HSEsol+SOC predicts that SiSn(100) (space group Pmna, #53) (H-terminated 8.3 Å slab) (remark: doubtful: this k-mesh is coarse for a metal) has an IP of 4.85 eV.

AM05 gives the (10-10) surface of V2ZnN (space group P63/mmc) (5.0 Å film) a calculated E_g of 0.00 eV.

PBEsol+D3(BJ) predicts that the (110) surface of antifluorite Li2S (space group Fm-3m) (4.0 Å film) has an IP of 5.21 eV.

HSE06 predicts that the (010) surface of InBi (indium bismuthide) (space group Pmmn, #59) (11.3 Å thick) has a calculated E_g of 0.00 eV.

HISS predicts that dittmarite-type KH2NiPO5(100) (5.5 Å thick) has an electron affinity χ of 1.87 eV.

rVV10 gives a freestanding sheet of Nb3TeI7 (space group P3m1, #156) (1-layer) (remark: doubtful) an IP of 4.88 eV.

SevenNet-l3i5 (machine-learned potential) predicts that LaIn2ScO6 (space group P1, #1) has a cell volume per atom of 14.4 Å³/atom.

PET-OMat-S+D3(BJ) (machine-learned potential) gives Ga2Te5 (digallium pentatelluride) (space group Cmc21, #36) (remark: without LO-TO splitting) a highest Γ-point phonon frequency of 240 cm-1.

PET-MAD-S 1.6 (machine-learned potential) predicts that LaZrCu (space group Cmcm) has an E_form of -0.06 eV/atom.

HSE06 predicts that a neutral vacancy on the Nb sublattice in Hf3NbCN2 (space group Imm2, #44) (35-atom supercell) has a near-Fermi-level density of states (DOS, window half-width ≈ 0.4 eV) of 0.365 states/eV per atom.

HSE03 gives a neutral Cu vacancy (next to 3 Al and 6 Y) in YCuAl (space group P-62m) (27-atom cell) a near-Fermi-level density of states (DOS, window half-width ≈ 0.4 eV) of 0.510 states/eV per atom.

r²SCAN+SOC gives Pd at the Rh position in RhSn2 (space group I4/mcm, #140) (1 out of 8) a substitution energy E_sub of 0.21 eV.

r2SCAN gives HfTa3C2As2 (space group P3m1, #156) a cell length a of 3.348 Å and a unit-cell parameter c of 11.96 Å.

PBEsol predicts that a (11-20)-oriented film of ScTlGeCl6 (~10 Å thick, indexed on the ordered crystal's axes, outermost Cl replaced by I) has an electron affinity χ of 3.72 eV.

r2SCAN predicts that a (10-10) film of Mn2AlO6 (about 8 Å thick (on the ordered crystal's own axes), with Zn for the outermost Mn) (remark: doubtful) has a vacuum work function of 6.58 eV.

PBEsol gives YSc2S3 (space group P-3m1, #164) (remark: without LO-TO splitting) a highest Γ-point phonon frequency of 320 cm-1.

BEEF-vdW predicts that Sb at the Ge position in Sr3Ga2GeSi (space group C2, #5) (1 out of 5) has a near-Fermi-level density of states (DOS, window half-width ≈ 0.4 eV) of 0.336 states/eV per atom.

r²SCAN+rVV10 gives S at the O position (site 1 of 3) in double perovskite MgLa2HfO6 (1 out of 24) (remark: doubtful: it includes the strain energy of another functional's geometry) a substitution energy E_sub of 4.05 eV.

LDA+SOC predicts that the (100) surface of MgLa2Y (space group I-4m2) (12.3 Å film) has a calculated E_g of 0.00 eV.

HSE06 gives Zn substituting for Co in Mg2FeCo3 (space group R-3m) (1 in 12) (remark: doubtful: the cell isn't fully relaxed) a substitution energy E_sub of 0.27 eV.

r2SCAN predicts that Bi at the Mg position in MgCd2HgSe4 (space group I-42m, #121) (1 out of 4) has a cell length a of 6.164 Å, a unit-cell parameter c of 12.32 Å, an average bond length at the dopant site (4 nearest neighbors) of 2.835 Å and a relative change in volume per atom of 3.293 %.

r²SCAN+SOC gives PdZn7 (space group Fm-3m, #225) a near-Fermi-level density of states (DOS, window half-width ≈ 0.4 eV) of 0.235 states/eV per atom.

PBEsol predicts that V2NbTa2C5(110) (space group I4/mmm, #139) (8.7 Å thick) has a vacuum work function of 3.85 eV.

HSE06 predicts that Ra2TlTaO6(110) (space group Fm-3m, #225) (9.0 Å thick) has an IP of 6.32 eV.